| compound | space group | theory | result |
|---|---|---|---|
| YSbTe | P4/nmm | r2SCAN+rVV10 | density 6.71 g/cm³; cohesive energy 4.53 eV/atom; states at Fermi level 0.171 per eV per atom |
| hexaiododisilane (SiI3) | R-3 | r2SCAN+D4 | density 4.00 g/cm³; energy above competing phases -18 meV/atom |